DFT results

We ran r2SCAN meta-GGA on a single water molecule incorporated molecularly or as two hydroxyl groups in amorphous indium gallium zinc oxide (In:Ga:Zn = 1:3:2) (charge 0, as two hydroxyls, with O bonded to Ga at 1.86 Å, Zn at 1.94 Å, and O bonded to Ga at 1.87 Å) (remark: a learned potential made the glass) and found that its highest local vibrational mode frequency of the defect (harmonic, frozen host) is 3392 1/cm and its ⟨q_Bader⟩ of those O atoms is -1.29 e.
When GaN (P63mc) with O on 2.78% of the N sites (1.2×10²¹ cm⁻³) (periodic array of neutral dopants, at the undoped r2SCAN lattice) is calculated with r2SCAN meta-GGA (remark: not checked against measurements), the mean linear eigenstrain of the cell is 0.207 %, the lattice strain Δc/c₀ at zero stress is 0.268 %, the strain normal to the c axis if the cell were allowed to relax is 0.176 %, the relative change in lattice parameter per unit dopant concentration is 1.69 Å³ and the calculated band gap change due to dopant-induced lattice strain alone is -0.045 eV.
When the aqueous cleavage of the Zn-O bond of Zn(OH)(H2O)2-OZn(OH)(H2O)2 (a cluster model of an oxide of In, Ga, Zn or Sn, such as IGZO or ITO) by oxalic acid (3 further explicit waters, etchant at 1 mol/L, a path on which the metal first binds the new group) is calculated with r2SCAN-D4/SMD//B3LYP-D4 (remark: this method missed its lab check; the metal has fewer neighbors than in many solids, so may react far more easily than its film; the metal may hold too few waters; ωB97M-V's barriers on metals are below measured ones; forms with a further bridge, which can be much lower, were left out), the overall free-energy barrier ΔG‡ (25 °C, largest climb from the reactants or any earlier minimum) is 23.3 kJ/mol and the log10 of the Eyring rate constant per bond (s⁻¹) at 25 °C and 1 M etchant is 8.7.
When a free-standing 0.48 nm thick (111) film of Nb [Im-3m] (5 atomic layers, 300 K, current along [1-21]) is calculated with r2SCAN meta-GGA (remark: not checked against measurements), the width-normalised Sharvin conductance G_Sh/W is 3.96 G₀/nm, the conductance per unit cross-section in the ballistic limit is 0.640 ×10¹⁵ S/m², the Sharvin conductance per unit area relative to the bulk value is 0.345 and the conductivity relative to bulk at the same constant relaxation time is 0.202.
When cadmium at a substitutional site in 3C-Ag is calculated with RPBE (remark: the same calculation in PBEsol missed its lab check), the relaxation volume is 2.9 Å³, the dE_f/dε for biaxial strain in the (111) plane, tension positive is -16 meV/% and the strain derivative of the defect formation energy under uniaxial tension along [100] is -2 meV/%.
We ran HSE06 hybrid DFT on Si dangling bond back-bonded to two N and one O near the Si4O5N2/Si(001) interface (1.9 Å into the amorphous Si4O5N2 from interface 1, total charge +1, reaction: Si-H + H on an anion → bare Si + H2) (remark: one path at one site in one model; the bonds that change differ from those named; not checked against measurements) and found that its transition-state energy E_TS referenced to an isolated neutral DB, H2(g) and a hole at the silicon valence band edge is -0.06 eV and its energy of the reaction end point, taking the isolated charge-neutral dangling bond plus H2(g) plus a hole at the silicon VBM as zero is -1.18 eV.
When hydrogen at the oxygen position in wurtzite BeO [No. 186] (charge -1, H relaxed off the site, like an interstitial beside a vacancy, no free-carrier scattering, 1e20 defects/cm³, averaged over directions) is calculated with PBEsol (partly with r2SCAN force constants) + T-matrix and Boltzmann transport (remark: the same calculation in r2SCAN missed its lab check on dopants that give free carriers; the defect's scattering is probably a little low), the lattice thermal conductivity κ_L at 300 K for a boundary mean free path of 20 nm is 41.1 W/mK, the lattice thermal conductivity κ_L at 300 K for a boundary mean free path of 100 nm is 82.5 W/mK and the lattice thermal conductivity κ_L at 300 K for a boundary mean free path of 1000 nm is 129 W/mK.
We ran LAK on r2SCAN geometries on an O atom (bonded to 2 Ga and 3 Zn; to 2 Ga and 2 Zn without the defect; 3.16 Å from the defect) at an O vacancy holding one H (charge -1; as H on metal; the missing O was bonded to 1 In and 3 Zn; nearest metals In at 1.4 Å, Zn at 2.2 Å, Zn at 2.4 Å, Zn at 3.0 Å and In at 3.2 Å) in InGaZnO4 (amorphous) (remark: such values missed their lab check; a learned potential made the glass; metals trap two of the electrons, and in HSE06 such forms are almost never as stable as charge +1; includes a lasting rearrangement of the glass) and found that its ¹⁷O C_Q is -1.99 MHz.
When ThSi2-type BaGe2 (r2SCAN structure) is calculated with HSE06 hybrid DFT, the ballistic conductance per unit area across the (001) plane is 0.168 ×10¹⁵ S/m², the ballistic conductance per unit area across the (100) plane is 0.235 ×10¹⁵ S/m², the ballistic conductance per unit area across the (110) plane is 0.247 ×10¹⁵ S/m², the ballistic conductance per unit area across the (101) plane is 0.233 ×10¹⁵ S/m² and the ballistic conductance per unit area across the (111) plane is 0.247 ×10¹⁵ S/m².
When O vacancy near the amorphous HfO2/amorphous InGaZnO4 interface (2.0 Å into the amorphous InGaZnO4 from interface 2, total charge +1, reaction: H in the O vacancy → the vacancy + H on a nearby anion) is calculated with r2SCAN meta-GGA (remark: one path at one site in one model; the reactants have a lower arrangement; only H's modes are counted; not checked against measurements), the change in forward barrier height due to zero-point energy, for hydrogen is -0.067 eV, the ZPE correction to E_a,fwd with D in place of H is -0.047 eV, the ΔE_ZPE,rev (H) is -0.201 eV, the zero-point correction to the reverse barrier with deuterium is -0.142 eV, the ZPE correction to the reaction energy (H) is 0.134 eV and the change in reaction energy due to zero-point energy, deuterated is 0.095 eV.
When the gas-phase electron-impact dissociative ionization SnCl2(OH2) + e⁻ → H2O⁺ + SnCl2 + 2e⁻ is calculated with r2SCAN-D4//ωB97X-D3(BJ) (remark: not checked against measurements), the thermochemical reaction threshold ΔE(0 K) is 13.04 eV.
When the reaction Si-H* + SiHCl3 → Si-Cl* + SiH2Cl2 on Si(110) surface with each topmost Si atom capped by one hydrogen atom (1.25 nm² cell, gas at 10 Pa) is calculated with transition-state theory on optB88-vdW//r2SCAN+rVV10 (remark: r2SCAN+rVV10 missed its lab check on sticking probabilities), the Arrhenius activation energy for reaction from the adsorbed state (250 °C) is 1.83 eV, the log10 k_fwd (k_fwd in s⁻¹, adsorbed reactant) at 250 °C is -5.8, the log10 k_r (reverse reaction, k_r in s⁻¹) at 250 °C is -6.5 and the log10 of the reaction probability at 250 °C is -18.7.